Calculated properties

1. 4H-SiC (space group P63mc), F on C's site next to a vacancy of C, 4H polytype, charge +3, on the C site with 4 Si at 1.89 Å and the C site with 4 Si at 1.88 to 1.90 Å, atom: F with 3 Si at 1.83 to 2.28 Å, part of the defect: r²SCAN ΔSCF (remark: such values missed their lab check, which had only other elements) F 1s core-level shift with respect to F_C in the +1 charge state 0.80 eV, initial-state term of ΔEB(F 1s) (reference: F on the C site, defect charge +1) 1.17 eV, final-state contribution to the F 1s core-level shift relative to F on the C site in charge state +1 -0.37 eV
2. elementary step Al(CH3CH(CH3)O)(CH3)2* → CH3CH(CH3)O* + Al(CH3)2* on Al3Ti(110) with Al termination: rev-vdW-DF2 (remark: this method missed its lab check; only an estimate, as no saddle converged; a reactant or product has no intact minimum) transition-state energy referenced to the vapour-phase reactant -1.40 eV